r2SCAN predicts that an O atom (bonded to 1 In, 1 Ga and 1 Zn; 3.94 Å from the defect) at an O vacancy holding two H (charge 0; as one H on metal and a hydroxyl; the missing O was bonded to 3 In; nearest metals In at 2.0 Å, In at 2.1 Å, In at 2.3 Å, Zn at 3.0 Å and Zn at 3.2 Å) in amorphous InGaZnO4 (remark: not checked against measurements; a learned potential made the glass; it may ionize in a larger cell; includes a lasting rearrangement of the glass; with the core hole its sign may differ) has an initial-state chemical shift of the O 1s binding energy from its mean in the defect-free film of -0.43 eV and an initial-state O 1s core-level binding energy shift relative to the same atom in the defect-free structure of -0.24 eV.